compound, case, functional, Hf–ligand phenolic O Wiberg bond index, Wiberg bond order of the Hf–N(ring) bond, lowest Hf–OH Wiberg bond index, maximum Hf–OH Wiberg bond index, Wiberg bond index between hafnium and the aqua ligand
aqueous [Hf(C₉H₆NO)(OH)₃(H₂O)] complex, "distorted octahedral, singlet, ligand bound by 1 phenolic O and 1 ring N; ligand, in any protonation state: 8-hydroxyquinolinate", ωB97M-V/SMD//B3LYP-D4 with no outer waters, 0.56, 0.31, 0.81, 0.85, 0.28